Calculated properties

We ran PBE0-D3(BJ)/SMD//B3LYP-D4 on the reaction of H$_{3}$PO$_{4}$ with Ga(OH)$_{2}$(OGaCl$_{2}$(H$_{2}$O))(H$_{2}$O) in water to give P(O)(OH)$_{2}$(OGaCl$_{2}$(H$_{2}$O)) and Ga(OH)$_{3}$(H$_{2}$O) (purely implicit solvation in pure water, undissociated molecules at 1 M) (remark: checked against only a few measurements) and found that its reaction free energy at 25 °C is 11.9 kJ/mol.
We ran PBE0-D3(BJ)/SMD//B3LYP-D4 on F⁻-mediated splitting of TaO(OH)$_{2}$-OTaO(OH)$_{2}$ (Ta$_{2}$O$_{5}$ model cluster) at its Ta–O bond under aqueous conditions (no further explicit waters, etchant at 1 mol/L, a path on which the metal first binds the new group) (remark: this method missed its lab check; the change with temperature is unreliable; the metal has fewer neighbors than in many solids, so may react far more easily than its film; the metal may hold too few waters; with so few waters the barrier may be far off; ωB97M-V's barriers on metals are below measured ones; forms with a further bridge, which can be much lower, were left out) and found that its log10 of the per-bond transition state theory rate in s⁻¹ at 80 °C in 1 M etchant is 2.0.
When an O atom (neighbours Ga at 1.86 Å (which has 4 O), Ga at 1.86 Å (4 O), Ga at 1.97 Å (4 O); 2.4 Å from the defect) at an O vacancy (charge 0; the missing O was bonded to 3 Ga; nearest metals Ga at 1.4 Å, Ga at 1.6 Å, Ga at 2.0 Å, Ga at 2.8 Å and Zn at 3.1 Å) in amorphous Ga-Zn oxide (Ga:Zn = 5:1) (1 eV broadening, energy scale calibrated to ZnO's measured peak) is calculated with r²SCAN with a full core hole (remark: not checked against measurements; a learned potential made the glass), the O K-edge σ$_{abs}$ at peak 1 of 2 is 1.35 Mb and the O K-edge XAS peak cross-section (peak 2 of 2) is 1.03 Mb.
When the band of the O-H stretch of hydrogen-bonded OH bonded to Ga and In (one mode per cell) at the reacting site after the step O-GaMe2* + H2O → O-GaMe(OH)* + CH4 (earlier: GaMe3 binds at O-H and loses Me as CH4) on amorphous InGaZnO$_{4}$ with 6.9 OH/nm² (1.2 nm² supercell) is calculated with PBEsol (remark: not checked against measurements; one small patch, and a learned potential made the glass; the product may have lower forms; rough, from few k-points), the total in-plane IR intensity per cell (both components added) is 1500 km/mol.
We ran r²SCAN+rVV10 on rescaled r²SCAN geometries on S trapped at a vacancy of W in WC (P-6m2) (S next to 2 C, including the vacancy's formation, S taken from H2S with release of H2, removed W referred to the pure element) (remark: not checked against measurements) and found that its solution energy E$_{sol}$ excluding zero-point energy is 6.98 eV and its solution energy E$_{sol}$ with r²SCAN ZPE is 6.90 eV.
When an O atom (bonded to 1 Ga and 3 Zn at 1.84 to 2.48 Å) in amorphous In-Ga-Zn oxide (In:Ga:Zn = 1:1:4) (defect-free, quenched sample 6) is calculated with LAK on r²SCAN geometries (remark: such values missed their lab check; a learned potential made the glass; the sign means little, as η is near 1), the ¹⁷O C_Q is 3.12 MHz.
When Ga-O bond breaking by acid hydrolysis (H$_{3}$O⁺, aqueous) in the Ga(OH)F(H$_{2}$O)-OGa(OH)$_{2}$(H$_{2}$O) cluster model of Ga$_{2}$O$_{3}$ (hydrolytic pathway, 1 M etchant, 3 added explicit waters) is calculated with LC-ωPBE-D3(BJ)/SMD//B3LYP-D4 (remark: this method missed its lab check; the change with temperature is unreliable; the metal has fewer neighbors than in many solids, so may react far more easily than its film; the metal may hold too few waters; ωB97M-V's barriers on metals are below measured ones; forms with a further bridge, which can be much lower, were left out), the log10 of the per-bond transition state theory rate in s⁻¹ at 80 °C in 1 M etchant is 5.0 and the log10 of the per-bond transition state theory rate in s⁻¹ at 160 °C in 1 M etchant is 5.8.
When the gas-phase abstraction Ti(CH3)2Cp2 + O → Ti(CH2)(CH3)Cp2 + OH is calculated with PBE0-D3(BJ)//ωB97X-D3(BJ) (remark: the same calculation in ωB97M-V missed its lab check on activation energies), the TS enthalpy relative to isolated reactants (triplet surface, T = 298 K) is -25.5 kJ/mol.
When one impact of a neutral 50 eV Ar atom on Si(100)-(2×1) surface with all dimers doubly occupied by F (one per dimer atom) (75° off-normal incidence, trajectory 0.63 Å from F sitting 1.5 Å above the top and 1.83 Å from F sitting 1.5 Å above the top, 0 K substrate, depths referenced to the uppermost host atom, positive downward, negative above it) is calculated with r²SCAN molecular dynamics (remark: one trajectory, not a mean), the slab KE at t = 25.9 fs is 0.00 eV, the slab KE at t = 30.1 fs is 0.00 eV, the slab KE at t = 51.1 fs is 0.08 eV, the slab KE at t = 60 fs is 6.17 eV, the slab KE at t = 72.9 fs is 24.40 eV and the slab KE at t = 111.2 fs is 13.38 eV.
We ran LAK on r²SCAN geometries on a Zn atom (with a share of the trapped electrons; neighbours O at 1.94, 1.97 and 2.07 Å; nearest metal Zn at 2.51 Å; 1.54 Å from the defect) at an O vacancy (charge 0; the missing O was bonded to 2 In and 2 Zn; nearest metals Zn at 1.5 Å, Zn at 1.6 Å, In at 2.3 Å, In at 2.6 Å and Zn at 2.9 Å) in a-In-Zn-O (cation ratio In:Zn = 1:2) (remark: such values missed their lab check; a learned potential made the glass; the sign means little, as η is near 1) and found that its QCC C_Q for Zn-67 is 15.4 MHz and its η (EFG) is 0.89.
When Ge–Si bond scission in aqueous GeH$_{2}$(OH)-SiH$_{3}$, a molecular model of SiGe, by H2O with the aid of H$_{3}$PO$_{4}$ (extra explicit waters: 3, etchant: 1 M, mechanism: direct (no adduct), path: alternative to the lowest found) is calculated with LC-ωPBE-D3(BJ)/SMD//B3LYP-D4 (remark: this method missed its lab check; ωB97M-V's barriers for Ge and SiGe are far above those from measured etch rates), the Gibbs free energy barrier at 25 °C (largest rise from the reactants or any preceding minimum) is 188.2 kJ/mol.
We ran optB88-vdW on rev-vdW-DF2 geometries on an ordered monolayer of the phosphonic acid C6H7O3P (R-PO(OH)2 → RPO3H* + H*, R = phenyl, H* on a surface anion) on bare tetragonal SrTiO3(001), SrO-ended (molecular coverage 3.3 nm⁻², 1 per periodic cell) (remark: not checked against measurements; protons moved, so the layer isn't quite the equation's product) and found that its SAM formation energy per molecule vs the unfunctionalized surface and gas-phase precursor (negative if exothermic) is -3.37 eV.
We ran HSE06 on La$_{\mathrm{Zr}}$–Si$_{\mathrm{Zr}}$ in m-zirconium dioxide (defect charge 0, electron spin 1/2, point symmetry ~C1) (remark: a lower, rearranged state exists) and found that its integrated spin density summed over all La sites is 0.01 electrons, its integrated spin density summed over all O sites is 1.02 electrons, its integrated spin density summed over all Si sites is 0.00 electrons and its integrated spin density summed over all Zr sites is -0.02 electrons.
When an O atom (bonded to 2 Ga and 2 Zn; 3.04 Å from the defect) at interstitial H (charge -1; as H on metal; nearest metals Zn at 1.6 Å, Zn at 1.8 Å, Ga at 3.1 Å, Ga at 3.1 Å and Zn at 3.3 Å) in a-Ga-Zn-O (cation ratio Ga:Zn = 1:1) is calculated with HSE06 on r²SCAN geometries (remark: such values missed their lab check; a learned potential made the glass; usually not the lowest form at this charge), the ¹⁷O C_Q is -3.13 MHz.
We ran ωB97M-V/SMD//B3LYP-D4 with 12 explicit outer waters on [Ru(H$_{2}$PO$_{4}$)$_{3}$(H$_{2}$O)$_{3}$] (solvent: water) (octahedral, doublet, ligand bound by 3 phosphoryl O, protonated at phosphoryl O ×6; ligand, in any protonation state: phosphate) and found that its summed IAO partial charge of the outer waters is 0.37 e.
We ran RPBE//r²SCAN+rVV10 on the reaction CCTBA → CO* + C11H10Co2O5* (dissociative adsorption) on bare HfO$_{2}$($\bar{1}$11) slab of the monoclinic polymorph (surface cell area 1.31 nm²) (remark: r2SCAN+rVV10 missed its lab check on barriers; a higher saddle may lie on the way; a lower path may exist; a more strongly bound state lies off this path) and found that its activation barrier relative to the adsorbed state is 3.32 eV and its overall energy barrier (largest rise from any state to a later one) is 3.97 eV.